crystal & space group & case & functional & remark & Fermi surface area summed over both spins [Å⁻²] & mean Fermi velocity [×10⁵ m/s] & density of states at the Fermi level [states/(eV atom)] \\
\hline
orthorhombic Lu2Ni2Al & No. 71 & - & TASK & not checked against measurements & 22.2 & 5.69 & 0.467 \\
orthorhombic YCoGe2 & No. 63 & - & r2SCAN + SOC & not checked against measurements & 22.4 & 5.93 & 0.422 \\
orthorhombic Lu2Ni2In & No. 65 & with b the longer of the a and b axes & LAK & not checked against measurements & 23.3 & 6.23 & 0.478 \\
C14 YOs2 & P63/mmc & - & TASK & not checked against measurements; the lattice has imaginary phonons at 295 K in one or more functionals & 28.7 & 3.72 & 1.03 \\